First-principles data

Sr5Ge3 (space group I4/mcm) by TASK → average DOS within approximately ±0.4 eV of the Fermi level 0.240 states/eV per atom
cubic CLu3Tl (space group Pm-3m, No. 221), chlorine-for-carbon substitution, 1 of 8 replaced by r2SCAN+SOC → average DOS within approximately ±0.4 eV of the Fermi level 0.273 states/eV per atom